Calculated properties

compound & theory & remark & valence band offset ΔEv (positive if lower in the top layer) [eV] \\
\hline
MoSi2N4/Bi2Se3 bilayer & r²SCAN+rVV10 with HSE06 band edges & this method failed a lab check: barrier for holes & -0.335 \\